Relaxed structures from a DFT study of C on O's site next to Ga on In's site in In2O3 (Ia-3); on the In site with 6 O at a mean 2.19 Å

They can include metastable forms, forms that only their symmetry keeps from distorting, and reference structures, such as a clean host or a free molecule. Many lattices were held, and may come from another functional. Learned potentials proposed many of the starting structures, and made any amorphous part.

A supercell with the defect (1 C, 1 Ga, 63 In and 95 O atoms, charge +3, net moment 1 μB), relaxed in HSE06:
160
Lattice="0 -10.157 -10.157 0 -10.157 10.157 -10.157 0 10.157" pbc="T T T"
In -2.219 -10.139 -7.685
In -0.027 -7.59 -7.29
O -0.965 -11.57 -6.447
O -1.47 -8.777 -6.12
In -2.631 -12.294 -5.183
In -0.026 -10.03 -5.207
O -1.306 -13.835 -4.143
O -3.65 -8.811 -4.114
O -1.389 -11.025 -3.83
O -4.09 -11.569 -3.738
O -0.982 -6.531 -3.741
Ga -0.216 -12.437 -3.573
In -2.208 -15.268 -2.577
In -2.902 -10.14 -2.537
In -2.201 -5.088 -2.535
In -5.068 -12.688 -2.197
In -0.02 -7.653 -2.207
O -3.572 -14.211 -1.394
O -6.418 -11.131 -1.425
O -1.319 -9.259 -1.407
O -4.096 -8.736 -1.345
O -0.971 -3.677 -1.323
O -0.689 -13.636 -1.144
O -1.387 -16.481 -0.985
O -3.655 -11.493 -0.966
O -1.422 -6.455 -0.98
In -7.609 -12.358 0.001
In -5.083 -10.153 -0.003
In -2.553 -7.97 -0.001
In -5.038 -5.096 0.026
In -0.006 -5.104 0.006
In -2.547 -2.875 -0.012
In -0.011 -10.082 0.135
In -2.642 -12.972 0.15
O -1.432 -1.326 0.939
O -3.636 -16.564 0.957
O -1.413 -11.486 1.011
O -6.485 -8.82 0.966
O -3.643 -6.429 0.977
O -0.976 -18.86 1.306
O -6.043 -11.58 1.339
O -1.365 -14.254 1.414
O -4.143 -13.833 1.372
O -8.818 -11.124 1.417
O -3.735 -9.196 1.426
O -1.005 -8.708 1.374
O -6.406 -6.055 1.435
O -1.331 -4.102 1.435
O -4.101 -3.649 1.351
In -5.066 -7.623 2.201
In -0.003 -2.528 2.169
In -7.271 -10.137 2.504
In -2.892 -5.077 2.519
In -2.899 -15.242 2.563
In -2.216 -10.147 2.585
In -5.073 -12.675 2.883
In -5.082 -2.546 2.898
O -6.416 -14.256 3.632
O -8.806 -9.146 3.616
O -1.37 -6.094 3.608
O -3.764 -0.936 3.611
O -4.122 -16.656 3.73
O -1.339 -16.18 3.655
O -3.74 -11.139 3.673
O -6.047 -8.73 3.731
O -4.113 -6.491 3.738
O -6.404 -4.096 3.679
O -9.192 -13.801 3.841
O -0.985 -11.585 3.758
O -3.69 -13.893 4.134
O -6.505 -11.451 4.087
O -1.419 -8.82 4.128
O -8.747 -6.42 4.12
O -3.636 -3.747 4.119
In -0.072 -5.147 4.942
In -7.565 -12.985 4.963
In -5.094 -20.294 5.078
In -2.557 -17.408 5.072
In -5.107 -15.25 5.067
In -2.548 -12.374 5.109
In -0.012 -10.171 5.103
In -5.061 -10.144 5.067
In -7.595 -7.941 5.051
In -2.573 -7.302 5.053
In -10.155 -5.074 5.104
In -5.084 -5.08 5.082
In -7.616 -2.873 5.112
O -8.808 -11.59 6.041
O -6.521 -16.567 6.064
O -1.42 -13.906 6.07
O -3.663 -8.82 6.055
O -6.494 -6.428 6.053
O -4.163 -11.608 6.425
O -9.179 -8.784 6.4
O -0.962 -6.44 6.397
O -6.029 -3.664 6.439
O -6.423 -19.333 6.506
O -3.766 -16.189 6.498
O -6.284 -13.812 6.454
O -1.369 -11.143 6.526
O -6.414 -9.194 6.482
O -3.729 -6.05 6.491
O -8.807 -4.11 6.534
In -5.064 -17.79 7.267
In -0.003 -12.701 7.3
In -5.08 -7.618 7.269
In -2.897 -10.164 7.627
In -7.925 -10.128 7.568
In -7.273 -5.087 7.629
In -7.186 -15.306 7.701
In -10.141 -17.751 7.941
In -5.118 -12.699 7.97
C -10.145 -12.737 8.452
O -8.835 -16.1 8.687
O -3.75 -14.26 8.721
O -1.354 -9.126 8.714
O -8.809 -6.119 8.736
O -6.023 -16.695 8.844
O -6.579 -11.191 8.772
O -4.127 -8.739 8.803
O -6.036 -6.5 8.81
O -9.185 -1.408 8.828
O -9.36 -11.96 9.074
O -8.735 -18.924 9.172
O -6.468 -13.921 9.234
O -3.722 -11.496 9.185
O -8.748 -8.939 9.167
O -6.447 -3.742 9.195
In -10.156 -20.29 10.142
In -5.102 -10.139 10.148
In -2.546 -7.937 10.13
In -7.614 -7.301 10.144
In -5.061 -5.098 10.149
In -7.584 -17.45 10.17
In -10.13 -15.327 10.305
In -7.505 -12.443 10.332
O -6.523 -8.828 11.12
O -8.719 -13.937 11.208
O -8.727 -3.745 11.162
O -9.13 -16.709 11.514
O -6.01 -11.557 11.535
O -3.753 -9.162 11.548
O -9.175 -6.529 11.492
O -8.793 -11.141 11.579
O -6.406 -6.069 11.563
In -5.079 -7.62 12.344
In -10.152 -12.704 12.404
In -7.27 -10.144 12.724
In -7.934 -5.102 12.669
In -7.921 -15.258 12.759
In -10.14 -7.644 13.041
O -8.825 -9.193 13.822
O -9.173 -13.815 13.929
O -6.059 -8.719 13.895
O -6.499 -11.498 14.281
O -8.724 -6.409 14.256
In -7.626 -7.97 15.246
O -8.746 -11.496 16.227
O -9.196 -8.723 16.575
In -7.961 -10.155 17.779
